compound; symmetry; case; theory; remark; result
a-InGaZnO (In:Ga:Zn = 1:4:1); -; "In atom (with a share of the trapped electrons; neighbours O at 2.08, 2.17 and 2.19 Å; nearest metal Ga at 2.67 Å; 1.57 Å from the defect) at an O vacancy (charge 0; the missing O was bonded to 1 In, 1 Ga and 1 Zn; nearest metals Ga at 1.5 Å, In at 1.6 Å, Zn at 2.2 Å, Ga at 3.3 Å and Ga at 3.6 Å)"; DFT-r2SCAN; "not checked against measurements; a learned potential made the glass; with the core hole its sign may differ"; "initial-state In 1s binding-energy shift (relative to its element's mean in the defect-free film) 0.57 eV; initial-state In 1s binding-energy shift (relative to the same atom without the defect) 0.56 eV"
P(ads) on the Cu (100) facet; -; 1.7 P atoms/nm², most stable site; rev-vdW-DF2; this method missed its lab check on pure metals; adsorption energy (P taken from gaseous PH3 minus 3/2 H2, negative if exothermic) -1.14 eV
hydrogen-passivated (2×1) reconstruction of the germanium (001) surface, outside the reaction site; -; "reaction BCl2* + H* → BCl* + HCl(g) (elimination from an adsorbed fragment; the group's Cl leaves with the other site's H, and its B atom bonds to that site) at the two atoms of one dimer (Ge-BCl2 and Ge-H), 2.56 nm² cell"; transition-state theory on HSE06-D3(BJ)//r2SCAN+rVV10; not checked against measurements; "log10 of the rate constant of crossing the barrier in s⁻¹ (300 °C) -8.2; log10 of the rate constant of crossing the barrier in s⁻¹ (400 °C) -5.0; log10 of the rate constant of crossing the barrier in s⁻¹ (500 °C) -2.6"
atomic F adsorbed on Al-terminated γ-TiAl(110) precovered with 21.2 F per nm²; -; 1.37 nm² cell; optB88-vdW//rev-vdW-DF2; "the same calculation in rev-vdW-DF2 missed its lab check on clean surfaces; the surface itself rearranges; an adsorbed state may be short-lived; the layer has a lower arrangement that the search missed; may include a further rebuilding of the surface; the layer is metastable"; adsorption energy (negative if bound) -6.46 eV
interstitial H in amorphous In-Sc oxide (In:Sc = 5:1); -; mean over sites; DFT-HSE06; "a learned potential made the glass; not checked against measurements; the RPA puts such levels lower in energy; some of its traps are shallow in r2SCAN, and may ionise in a larger cell"; "transition level below conduction band (+1/-1) -0.78 eV; transition level below conduction band (+1/-1, after any downhill hop at each charge) -0.80 eV"
hydroxylated monoclinic HfO2(-111), with 2.3 terminal OH and 2.3 bridging OH per nm²; -; "band of the bend of OH bonded to Al and Hf (mixed with the Al-C stretch of CH2 bonded to Al and C; the lower in wavenumber of 2 such; one mode per cell) at the reacting site after the step O-H* + AlEt3 → O-AlEt2* + C2H6, 1.3 nm² cell"; DFT-PBEsol; "not checked against measurements; the product may have lower forms"; infrared intensity (per cell, field normal to the surface) 0.3 km/mol
gaseous H2O; -; name: water; binary-encounter-Bethe (BEB) theory on G0W0 levels//ωB97X-D3(BJ); not checked against measurements; "electron-impact ionization rate coefficient (Maxwellian electrons, kT = 2 eV) 1.8e-17 m³/s; electron-impact ionization rate coefficient (Maxwellian electrons, kT = 3 eV) 2.2e-16 m³/s; electron-impact ionization rate coefficient (Maxwellian electrons, kT = 5 eV) 2e-15 m³/s; electron-impact ionization rate coefficient (Maxwellian electrons, kT = 10 eV) 1.3e-14 m³/s"
reaction CO* → C* + O* on Si-terminated NbSi2(10-12) precovered with 11.7 O per nm²; -; 1.53 nm² cell; harmonic transition-state theory on RPBE//rev-vdW-DF2; "the layer has a lower arrangement that the search missed; the surface itself rearranges; may include a further rebuilding of the surface; any barrier to entering the layer is left out"; log10 of the reaction probability per collision from the gas (300 °C, if the layer doesn't block it) -2.7
CaF₂ (calcium fluoride); #225; defect pair of a substitutional La impurity at the Ca site and a substitutional O impurity at the F site (La_{Ca}–O_{F}), in its lowest form at each charge; DFT-HSE06; not checked against measurements; "relaxation volume (charge 0) 10.4 Å³; slope of the formation energy with tensile biaxial strain in the (001) plane (charge 0) -80 meV/%; slope of the formation energy with tensile strain under uniaxial stress along [110] (charge 0) -21 meV/%"
the aqueous cleavage of the Si-O bond of Si-OH at a corner of the cube Si8O12, whose other corners bear H (a cluster model of SiO2) by F⁻; -; 3 further explicit waters, etchant at 1 mol/L, associative path; PBE0-D3(BJ)/SMD//B3LYP-D4; this method missed its lab check; "Gibbs energy barrier at 25 °C (largest rise from the reactants or any minimum reached first) 112.4 kJ/mol; log10 of the Eyring rate per bond in s⁻¹ (25 °C, 1 mol/L of etchant) -6.9"
amorphous Ga-Zn oxide (Ga:Zn = 1:5); -; 60 Zn atoms, defect-free, quenched sample 7; DFT-r2SCAN; "not checked against measurements; a learned potential made the glass"; "standard deviation over atoms of the initial-state Zn 1s shift 0.32 eV; lowest initial-state Zn 1s binding-energy shift (relative to their mean) -0.56 eV; highest initial-state Zn 1s binding-energy shift (relative to their mean) 1.34 eV"
ferroelectric o-phase (Pca21) Hf₀.₅Zr₀.₅O₂ (001) layer between two grounded Mo (110) contacts; -; 8 cation planes thick, ordered alloy, bcc Mo strained to fit the film, single domain, polarization counted from cubic fluorite, with Ge in place of all the outermost cations at its top interface, polarized away from the top interface, planes counted from the interface that the polarization points away from; r2SCAN+rVV10; "not checked against measurements; an interface reacted; the film became distorted at an interface"; "out-of-plane polar cation-anion offset in cation plane 2 0.16 Å; out-of-plane polar cation-anion offset in cation plane 3 0.21 Å; out-of-plane polar cation-anion offset in cation plane 4 0.23 Å; out-of-plane polar cation-anion offset in cation plane 5 0.23 Å; out-of-plane polar cation-anion offset in cation plane 6 0.23 Å; out-of-plane polar cation-anion offset in cation plane 7 0.22 Å"
reaction Ta(NH3)Cp(CO)4* → Ta(NH3)Cp(CO)3* + CO* on N-terminated ε-TaN(10-11); -; -; rev-vdW-DF2; this method missed its lab check; activation barrier from the adsorbed reactant 0.14 eV
a-InGaO (In:Ga = 1:2); -; "O atom (bonded to 1 In and 2 Ga; 2.96 Å from the defect) at an O vacancy holding two H (charge +2; as one H on metal and a hydroxyl; the missing O was bonded to 2 In and 1 Ga; nearest metals Ga at 1.9 Å, In at 2.7 Å, Ga at 3.0 Å, Ga at 3.2 Å and In at 3.4 Å)"; HSE06 on r2SCAN geometries; "such values missed their lab check; a learned potential made the glass"; quadrupole coupling C_Q of ¹⁷O 5.92 MHz
chlorine substituting for oxygen in amorphous indium gallium zinc oxide (In:Ga:Zn = 1:3:6); -; mean over sites; HSE06 (relaxed in HSE06) + transition-state theory with r2SCAN prefactors; "a learned potential made the glass; not checked against measurements; a lower hop is often missed; one hop doesn't show how mobile it is"; "log10 of the lowest-barrier hop's rate per second (charge +1, Cl moves to another place, at 100 °C) -3.4; log10 of the lowest-barrier hop's rate per second (charge +1, Cl moves to another place, at 250 °C) 1.4; log10 of the lowest-barrier hop's rate per second (charge +1, Cl moves to another place, at 400 °C) 4.0"
ordered Hf₀.₅Zr₀.₅O₂; #7; defect pair of a substitutional Sr impurity at the Hf site and a substitutional W impurity at the Hf site (Sr_{Hf}–W_{Hf}), polar orthorhombic phase, Hf and Zr in alternate (001) planes, charge +1, spin 1/2, about C1 symmetry, nucleus: Zr with 7 O at 2.02 to 2.33 Å, 2.1 Å from the atom with the most spin; PBEsol on HSE06 geometries; this charge is never the stable one; "quadrupole coupling eQVzz/h of ⁹¹Zr -17.7 MHz; net spin on the atom (in its Voronoi cell) -0.009 electrons"